Computed values

crystal	space group	case	method	remark	interstitial P–vacancy binding energy without zero-point correction (positive = attractive) [eV]	trapping energy of interstitial phosphorus at the vacancy (positive if trapping is favourable, including r2SCAN zero-point energy) [eV]
NiAl	Pm-3m	P trapped at a vacancy of Ni, P next to 8 Al and 6 Ni	PBEsol on rescaled r²SCAN geometries	not checked against measurements	3.03	3.06
Mo	Im3̄m	P–vacancy complex, P adjacent to 14 Mo	PBEsol on rescaled r²SCAN geometries	not checked against measurements	7.09	7.15
W	Im3̄m	P–vacancy complex, P adjacent to 14 W	r²SCAN+rVV10 on rescaled r²SCAN geometries	not checked against measurements	8.21	8.28
NiSi	Pnma	phosphorus trapped by the nickel vacancy, 5 Ni and 3 Si neighbouring P, after migration of one Si from its own sublattice to that of Ni	r²SCAN+rVV10 on rescaled r²SCAN geometries	not checked against measurements	2.02	2.03